Computed values

Compound  Symmetry  System  Method  Remark  Result  measured
CaMg5As4  P-3m1  +2% biaxial strain parallel to (0001), zero out-of-plane strain  HSE  -  average distance from each atom to its closest neighbor 2.738 Å; minimum distance from Ca to its nearest neighbors 3.113 Å; longest center-to-vertex distance in the Ca coordination polyhedron 3.113 Å  -
Sc5AgS8  F-43m  +0.5% biaxial strain parallel to (111)  revPBE0  -  calculated min. direct gap 3.191 eV  -
PtMn  P4/mmm  -  r²SCAN  -  max. atomic spin moment ms 4.109 Bohr magnetons  ordered moment 4.3 μB (for Mn, atomically ordered)
Mn3Sn2  Pnma  -0.75% biaxial strain parallel to (001)  HSE12  -  calculated energy gap 0.0 eV  -
C4H10Se  P1  +0.5% biaxial strain parallel to (010)  TASK  -  hole effective mass mh* harmonically averaged over directions 4.497 m0  -
Cu2ZnI4  Fmm2  -  TPSS  doubtful: it includes the strain energy of another functional's geometry  E_f -0.3 eV/atom  -
YSc6InN8  C2/m  +3% biaxial strain parallel to (001)  r²SCAN  -  calculated min. direct gap 0.799 eV  -
TaZnAl2  I4/mmm  -  WC  -  compression modulus 138 GPa  -
TiRuRhAl  F-43m  -1.2% biaxial strain parallel to (110)  MS0  -  E_strain 6.424 meV atom⁻¹; average of the two in-plane principal stresses (tension taken as positive) -5.958 GPa  -
K4Cu2AsSb  Amm2  uniaxially strained by -1% along [100]  DFT-LDA  -  calculated energy gap 0.9 eV  -
MoMn3  Cmcm  -  r²SCAN  -  density of electronic states g(E) within roughly 0.2 eV on either side of the Fermi level 0.765 states/eV per atom; degree of spin polarisation around EF 67.47 %; max. atomic spin moment ms 3.241 Bohr magnetons  -
PbCd4Te5  I4/mmm  -  HSE  -  calculated energy gap 0.0 eV  -
Na3Mn2BiO6  C2/m  under 10 GPa  GGA-PBEsol  -  atomic volume 11 Å³/atom  -
Ir3AgCu4  Cm  -1% biaxial strain parallel to (001)  GAM  -  density of electronic states g(E) within roughly 0.2 eV on either side of the Fermi level 1.079 states/eV per atom  -
CaSn2Te3  P-3m1  +1% biaxial strain parallel to (0001)  GGA-PBEsol  -  hole effective mass mh* harmonically averaged over directions 0.126 m0; E_strain 1.068 meV atom⁻¹; average of the two in-plane principal stresses (tension taken as positive) 0.609 GPa  -
ScTaS4  P2/m  +0.8% biaxial strain parallel to (100)  HSE06+D3  -  unit-cell edge length a 5.896 Å; b-axis lattice constant 3.559 Å; unit-cell parameter c 6.248 Å; ρ 4.485 g/cm3; average distance from each atom to its closest neighbor 2.454 Å; minimum distance from Ta to its nearest neighbors 2.414 Å  -